DFT-LDA gives a two-dimensional structure of ordered Zr0.5Ti0.5Se1.5Te0.5 (Pm) (1 monolayer) (remark: doubtful) a density of states within about 0.2 eV of the Fermi level of 0.256 states/eV per atom.
rSCAN gives a (100) surface slab of indium bismuthide (≈12 Å thick, Bi → Sb substitution at the outermost Bi sites) a density of states within about 0.2 eV of the Fermi level of 0.387 states/eV per atom.